Ba2GeSiP4 [P41212] / r2SCAN meta-GGA / heat of formation -0.82 eV atom⁻¹
CaGeO2(O2) [P21/c] / r2SCAN+rVV10 / net spin moment 0.00 μB per atom
ScGe3As5 [P3m1] / r2SCAN+rVV10 (remark: the magnetic order is undecided) / net spin moment 0.00 μB per atom
rhombohedral lanthanum cobaltite / r2SCAN+U (remark: not an altermagnet) / degree of spin polarisation of a current flowing in the best direction 0.00 % / maximal altermagnetic spin-splitting energy 0.00 eV / avg. altermagnetic splitting ΔE_avg 0.000 eV
Tl2SnS2 [P-3m1] / DFT (PBEsol) / theoretical Eg 0.00 eV
InGeO [C2/m] / r2SCAN meta-GGA / heat of formation -0.93 eV atom⁻¹
BeSi2Sb2 [R-3m] / r2SCAN+rVV10 / theoretical density 4.69 g cm⁻³ / energy relative to competing phases 201 meV atom⁻¹ / crystal binding energy relative to isolated atoms 3.62 eV atom⁻¹ / density of states at the Fermi energy 0.22 per eV per atom
Co5Pd8S14 (cobalt palladium sulfide) [C222] / r2SCAN meta-GGA / bulk modulus K 72 GPa